Calculated properties

BiSnF5 (No. 15); GGA-PBEsol; θD^el: 171.0 K
CdCoNiPb (F-43m); r²SCAN-L; formation energy from the elements: 0.31 eV per atom
BiPbO2F (No. 11); PBEsol+D3 (remark: doubtful); orientationally averaged effective hole mass (harmonic average): 1.943 m_0
Li2NaRbSe2 (No. 99); r²SCAN; formation energy from the elements: -1.35 eV per atom
WMoO6 (R3m), at 2 GPa; r²SCAN (remark: without LO-TO splitting); highest optical phonon frequency at Γ: 1074 cm^-1
Zr2SSeTe2 (No. 156), uniaxial strain ∥ [11-20]: +0.5%; rVV10; near-Fermi-level density of states (DOS, window half-width ≈ 0.2 eV): 0.232 states/eV per atom; E_strain: 0.151 meV per atom; uniaxial stress (tension positive): 0.377 GPa
Ga3Ti4 (No. 191); SCAN+rVV10; near-Fermi-level density of states (DOS, window half-width ≈ 0.2 eV): 0.382 states/eV per atom
CdSiCl6 (No. 148); GGA-PBEsol; elastic stiffness coefficient c33: 73.00 GPa; elastic stiffness coefficient c44: 19.60 GPa; Poisson's ratio (Voigt–Reuss–Hill average): 0.266; speed of sound (longitudinal, polycrystalline): 4.036 km s⁻¹; polycrystalline transverse sound velocity: 2.279 km s⁻¹; θD^el: 270.3 K
AlAuHf (No. 216); AM05 (remark: doubtful: it includes the strain energy of another functional's geometry); formation energy from the elements: -0.50 eV per atom
ordered AuBr0.5I0.5 (No. 113), uniaxial strain ∥ [110]: -1%; DD-r²SCANH+SOC; calculated Eg (direct): 2.724 eV
TlRbSiSe3 (No. 1); LDA; orientationally averaged effective hole mass (harmonic average): 1.323 m_0
Ni2YbSi2 (No. 139); HSE; calculated band gap Eg: 0.00 eV
hR24-WB3; HSE; formation energy from the elements: -0.31 eV per atom
Bi2IrLiO6 (No. 146), -3.6% equibiaxial strain in (11-20), other strain components zero; GGA-PBEsol; lowest zone-centre optic mode frequency (negative when imaginary): 97.40 cm^-1
TiHf2Mg (No. 123); r²SCAN+SOC; near-Fermi-level density of states (DOS, window half-width ≈ 0.2 eV): 0.884 states/eV per atom; avg. Fermi velocity vF: 2.538 10⁵ m/s
ordered Ta5Mo0.5W0.5 (No. 12), (001) biaxial strain, ε = -1.5%; EAM (force field); average volume per atom: 17.3 Å³/atom
VTi2C2Si (No. 156); LDA; near-Fermi-level density of states (DOS, window half-width ≈ 0.4 eV): 0.371 states/eV per atom
IrRuCo2Sc2 (No. 12); HSE; formation energy from the elements: -0.62 eV per atom
AlInHf2C (No. 123); GGA-PBEsol (remark: without LO-TO splitting); highest optical phonon frequency at Γ: 695 cm^-1
Li2HgSe2 (I4/mmm); GGA-PBEsol; me*: 0.22 m_0
NbTaHfC3 (No. 107); MS-PBEl; near-Fermi-level density of states (DOS, window half-width ≈ 0.2 eV): 0.303 states/eV per atom
Ru2CaGeP (No. 107); GGA-PBEsol; formation energy from the elements: -0.78 eV per atom
Cd5SSeTe3 (No. 160), uniaxial strain ∥ [0001]: +0.8%; r²SCAN; E_strain: 0.362 meV per atom; uniaxial stress (tension positive): 0.454 GPa
AgScTe2 (No. 156); HSE; calculated band gap Eg: 1.30 eV
TiSiC2 (No. 160); HSE; calculated Eg (direct): 1.930 eV; orientationally averaged effective hole mass (harmonic average): 0.733 m_0; Voigt–Reuss–Hill shear modulus: 77.51 GPa; VRH-averaged elastic modulus E: 205.9 GPa; elastic stiffness coefficient c11: 370.6 GPa; elastic stiffness coefficient c12: 117.3 GPa
Pb5SSe2Te2 (No. 160); r²SCAN (remark: doubtful); average high-frequency dielectric constant: 18.51; directionally averaged long-wavelength refractive index: 4.302
Ba2Ca3Bi2O2 (P-4m2); r²SCAN; formation energy from the elements: -1.89 eV per atom
Mg2Ge2As3P (No. 5); r²SCAN; average high-frequency dielectric constant: 9.576; directionally averaged long-wavelength refractive index: 3.095
SnCaLi2Te2Se2 (No. 42); PBEsol+SOC (remark: doubtful: it includes the strain energy of another functional's geometry); formation energy from the elements: -0.92 eV per atom
MoCo2 (Immm); AM05+SOC; net magnetic moment μ: 0.38 Bohr magnetons per atom
CsAgTe (P63/mmc); GGA-PBEsol; me*: 0.07 m_0
InCsTe2 (No. 119); MACE-MPA-0 (machine-learned potential); bulk elastic modulus: 19 GPa